First-principles data

formula & space group & theory & V/N [Å³/atom] \\
\hline
Ta3CrN6 & Ia-3 & r2SCAN & 11.3 \\
ordered CoIn0.5Al0.5O3 & P21/c & r²SCAN+U & 9.3 \\